Simulation summary

## a free-standing (101) film of 4 cation layers cut from polar orthorhombic (Pca21) HfO2, polar axis c, with 1 × (OH⁻ added on the positive face and H⁺ added on the negative face) per 36 Å² cell
one-shot HSE06 on r2SCAN+rVV10 orbitals and geometries results
remark: not checked against measurements
surface energy (mean of both faces, relative to the crystal and free H2O at 0 K): 1.22 J/m2
energy relative to the bulk monoclinic (P21/c) phase and free H2O at 0 K: 764.9 meV per cation
energy of the crystal that it was cut from relative to the bulk monoclinic (P21/c) phase: 71.9 meV per cation
energy change from the bare film (per pair of charges put on the faces, taking up H2O, negative if favorable): -2.599 eV

## orthorhombic Al3Ni5 (space group Cmmm), Ni(Al), 2b Al sublattice, a axis shorter than b axis
r2SCAN + dilute-defect thermodynamics results
remark: not checked against measurements
effective formation energy at low temperature (stoichiometric crystal): 0.45 eV